Q: What does r2SCAN+rVV10 give for Cs2Rb2OI2 in I4/mmm?
A: The principal component of the electric field gradient at the iodine site is -1.99 ×10²¹ V/m², the electric field gradient asymmetry η at the iodine nucleus is 0.00, the magnitude of C<sub>Q</sub>(I) is 33.2 MHz and the highest I NQR frequency is 9.95 MHz.

Q: What does r2SCAN+rVV10 shifted to the HSE06 gap give for Ba<sub>3</sub>SeS<sub>2</sub> in C2/c, monoclinic?
A: The refractive index n (λ → ∞) is 2.13, the electronic part of the relative permittivity (ε<sub>el</sub>) is 4.54, the refractive index at 589 nm is 2.24, the birefringence Δn at long wavelengths is 0.001, the Δn at 589 nm is 0.000 and the Abbe number V<sub>d</sub> is 13.

Task: estimate the r²SCAN result for intermetallic Ni<sub>4</sub>IrGa<sub>5</sub> in P4/mmm, tetragonal.
Answer: number of electrons in occupied 4p states per Ga atom 2.4 and gallium 4p band centre (filled states only, Fermi level at zero) -4.93 eV

Q: What does r²SCAN give for intermetallic Hf<sub>4</sub>Zn<sub>3</sub>Ga in Pmm2, orthorhombic?
A: The energy width ΔE of the hyperbolic window is 0.00 eV and the ⟨ε<sub>2</sub>^inter⟩ (800–2500 nm) is 24.

Task: estimate the r²SCAN result for intermetallic Ba<sub>2</sub>AgSn in Fm-3m, cubic.
Answer: number of electrons in occupied 5p states per Ba atom 6.0, barium 5p band centre (filled states only, Fermi level at zero) -13.68 eV, number of electrons in occupied 4d states per Ag atom 9.9, silver 4d band centre (filled states only, Fermi level at zero) -4.19 eV, number of electrons in occupied 5s states per Sn atom 1.7 and tin 5s band centre (filled states only, Fermi level at zero) -6.29 eV

Q: What does r2SCAN+U give for the calcium manganese ruthenium oxide Ca<sub>2</sub>MnRuO<sub>6</sub> in C2/m, monoclinic?
A: The heat of formation is -2.35 eV per atom.

Q: What does r²SCAN give for intermetallic Nb<sub>2</sub>RhAl<sub>3</sub> in P6<sub>3</sub>/mmc, hexagonal?
A: The atomic volume is 15.4 Å3/atom.

Q: What does r²SCAN give for Al3RhS6 in R-3?
A: The conduction-band effective mass parallel to the ab plane is 0.78 mₑ and the electron effective mass along c is 0.87 mₑ.

Q: What does r2SCAN+rVV10 give for NiAsTe<sub>4</sub> in P2/m, monoclinic?
A: The 46 component of the elastic stiffness tensor in Voigt notation is -3.1 GPa.

Q: What does r2SCAN+U give for the strontium manganese tantalum oxide Sr<sub>3</sub>Mn<sub>2</sub>TaO<sub>9</sub> in P-3m1, trigonal?
A: The heat of formation is -2.91 eV per atom.

Task: estimate the r²SCAN result for Ti3W in Cmcm.
Answer: L* (CIELAB colour) 75, CIELAB a* 4, color parameter b* 2 and CIE 1976 a,b chroma 4

Q: What does r²SCAN give for intermetallic Mg<sub>8</sub>PdAg<sub>2</sub> in C2/m, monoclinic?
A: The plasma frequency is 6.21 eV, the root-mean-square Fermi velocity is 9.40 ×10⁵ m/s, the resistivity–mean free path product (ρλ) is 12.7 ×10⁻¹⁶ Ω m², the lowest Drude plasma frequency is 5.43 eV, the maximum plasma frequency is 6.66 eV and the product of resistivity and electron mean free path along the most favourable axis is 11.5 ×10⁻¹⁶ Ω m².